1. Mo2O5 in No. 82, (110) face: RPBE RPBE ΔE_ads(*N) -0.17 eV
2. Er2Ni2Al in Immm, (001) surface: RPBE RPBE ΔE_ads(*N) -1.03 eV
3. HfNZr in No. 156, (10-11) face: RPBE RPBE ΔE_ads(*N) -2.73 eV
4. Mn2O4Sc in No. 74, (110) face: RPBE RPBE ΔE_ads(*N) 1.42 eV
5. Cu2Ge2Sm in No. 139, (103) face: RPBE RPBE ΔE_ads(*N) 0.45 eV
6. Zr3NbC2N2 in R-3m, (01-18) surface: RPBE RPBE ΔE_ads(*N) -0.09 eV
7. Ho2PSe in No. 59, (010) face: RPBE RPBE ΔE_ads(*N) 0.16 eV
8. Mn3CoP4 in Pm, (101) surface: RPBE RPBE ΔE_ads(*N) 0.25 eV
9. FeMnSn4 in No. 97, (110) face: RPBE RPBE ΔE_ads(*N) 0.07 eV
10. C3Nb4Si in No. 194, (0001) face, slab: large: RPBE RPBE ΔE_ads(*N) -1.59 eV
11. TaW3 in No. 71: RPBE RPBE ΔE_ads(*N) -1.72 eV
12. Hf3Nb2Ga3 in P63/mcm, slab: large: RPBE (remark: −2.71 eV and −3.33 eV on other faces) RPBE ΔE_ads(*N) -1.78 eV
13. ScTi3N4 in Cmmm, (201) surface: RPBE RPBE ΔE_ads(*N) 1.25 eV
14. Ba2Bi3Ca2 in No. 12, (10-1) face: RPBE RPBE ΔE_ads(*N) 1.04 eV
15. Hf5TaC6 in C2/m: RPBE (remark: +0.25 eV on another face) RPBE ΔE_ads(*N) 0.01 eV
16. Hf2N in No. 136: RPBE (remark: −2.09 eV on another face) RPBE ΔE_ads(*N) -3.19 eV
17. Ni2Se in No. 63, (010) face: RPBE RPBE ΔE_ads(*N) 1.54 eV
18. BSe3Y4 in No. 65, (201) face: RPBE RPBE ΔE_ads(*N) -1.91 eV
19. BMn6P in No. 5, (20-1) face: RPBE RPBE ΔE_ads(*N) -0.56 eV
20. AlCo3Mn2 in No. 164, (10-12) face, slab: large: RPBE RPBE ΔE_ads(*N) -1.20 eV, RPBE ΔE_ads(*O) -1.04 eV, RPBE adsorption energy of N relative to that of O -0.169 eV
21. Ta3GeN in Cmcm, (130) surface: RPBE RPBE ΔE_ads(*N) -1.24 eV
22. Zr2ZnGa3 in Cm, (31-1) surface: RPBE RPBE ΔE_ads(*N) -0.99 eV
23. Ga2SZr4 in No. 55, (111) face: RPBE RPBE ΔE_ads(*N) -2.78 eV
24. PrCu3Ga2 in Cmmm, (110) surface: RPBE RPBE ΔE_ads(*N) -0.49 eV